With r2SCAN, we obtain for Ce<sub>2</sub>Pd<sub>2</sub>In in P4/mbm, #127 a log moment slope with log volume of 1.34 and a hydrostatic bulk modulus of 75.7 GPa.
With r2SCAN, we obtain for Co3GaAl3 in R-3m a log moment slope with log volume of 2.85 and a hydrostatic bulk modulus of 157 GPa.
With r2SCAN, we obtain for SrCo2As2 in I4/mmm a log moment slope with log volume of 2.14 and a hydrostatic bulk modulus of 73.5 GPa.
Calculations on Nb<sub>2</sub>MoTe<sub>2</sub>Se<sub>4</sub> in R3m, #160 with r²SCAN+rVV10 yield a log moment slope with log volume of 0.72 and a hydrostatic bulk modulus of 35.6 GPa.
With r2SCAN, we obtain for CrMnCoGe in F-43m, #216 a log moment slope with log volume of 1.21 and a hydrostatic bulk modulus of 122 GPa.
Calculations on KIrCl<sub>6</sub> in F-43m, #216 with r²SCAN+rVV10 yield a log moment slope with log volume of 0.06 and a hydrostatic bulk modulus of 17.1 GPa.
With r2SCAN, we obtain for Ni<sub>4</sub>RhCu<sub>4</sub> in I4/mmm, #139 a log moment slope with log volume of 2.65 and a hydrostatic bulk modulus of 188 GPa.
With r2SCAN, we obtain for LaMgGe in P4/nmm, #129 a log moment slope with log volume of 0.96 and a hydrostatic bulk modulus of 59.6 GPa.
Calculations on Mg2Ni2RhO6 in C2/m with r²SCAN+U yield a log moment slope with log volume of 0.12 and a hydrostatic bulk modulus of 153 GPa.
Calculations on LaCo<sub>2</sub>AlC in Cmcm, #63 with r2SCAN yield a log moment slope with log volume of 8.51 and a hydrostatic bulk modulus of 91.6 GPa.
Calculations on TiCo8 in I4/mmm with r2SCAN yield a log moment slope with log volume of 0.55 and a hydrostatic bulk modulus of 194 GPa.
Calculations on Sc<sub>6</sub>RuP<sub>2</sub> in P-62m, #189 with r2SCAN yield a log moment slope with log volume of 0.44 and a hydrostatic bulk modulus of 93.9 GPa.
With r2SCAN, we obtain for CoNb<sub>2</sub>S<sub>4</sub> in Pnnm, #58 a log moment slope with log volume of 0.79 and a hydrostatic bulk modulus of 98.9 GPa.
With r2SCAN, we obtain for Bi<sub>6</sub>ZrO<sub>12</sub> in R-3, #148 a log moment slope with log volume of 0.33 and a hydrostatic bulk modulus of 88.5 GPa.
Calculations on NiPt<sub>9</sub>Al<sub>2</sub> in P4/mmm, #123 with r2SCAN yield a log moment slope with log volume of 1.79 and a hydrostatic bulk modulus of 246 GPa.
Calculations on Co<sub>2</sub>Pt<sub>3</sub> in I4/mmm, #139 with r2SCAN yield a log moment slope with log volume of 0.27 and a hydrostatic bulk modulus of 234 GPa.